Calculated properties

- YSc2Mg6 (P6/mmm): r²SCAN worst-axis ρ0λ 19.5 ×10⁻¹⁶ Ω m²
- Ca4Rh9Ga5 (R-3m): r²SCAN worst-axis ρ0λ 22.1 ×10⁻¹⁶ Ω m²
- Rh4PdZn5 (P4/mmm): r²SCAN worst-axis ρ0λ 15.5 ×10⁻¹⁶ Ω m²
- Cu2Au2Sb (P4/mbm): r²SCAN worst-axis ρ0λ 14.2 ×10⁻¹⁶ Ω m²